First-principles data

## adsorbed Cu monomer on C-modified Rh(111) (¼ ML C)
GGA-PBEsol results
remark: the added element's arrangement is assumed
shortest interatomic distance to Rh at the top of the lowest hopping barrier: 2.41 Å
zTS − z_top(clean) for the lowest-barrier hop: 0.95 Å
net Bader charge at the saddle point of the lowest-energy hopping path: 0.31 e
unsigned Hirshfeld spin moment of the adatom in the transition state for the easiest hop: 0.00 μB